Calculations on a defect pair of the H interstitial and a Si-on-N antisite defect in β-Si3N4 (charge +1, spin 1/2, on the N site with 3 Si at a mean 1.74 Å, about Cs symmetry, nucleus: N with 3 Si at 1.75 to 1.77 Å, 2.57 Å from the atom with the most spin, mean of 2 alike) with r2SCAN on HSE06 geometries (remark: this charge is never the stable one; in a test radical the isotropic part was over 25% off the all-electron value) yield an a_iso(¹⁴N) of 29.9 MHz and a ¹⁴N anisotropic hyperfine constant b (A∥ = a + 2b) of 6.64 MHz.
Calculations on Mn incorporated on the Ga sublattice in GaN (charge 0, spin 2, about C3v symmetry, nucleus: N with 3 Ga at 1.92 to 1.96 Å and 1 Mn at 2.00 Å, 2.0 Å from the atom with the most spin, mean of 3 alike) with PBEsol on HSE06 geometries yield an a_iso(¹⁴N) of 2.59 MHz, a ¹⁴N anisotropic hyperfine constant b (A∥ = a + 2b) of -0.70 MHz, a CQ(¹⁴N) of -1.05 MHz and an integrated spin magnetization in the atom's Voronoi volume of 0.088 electrons.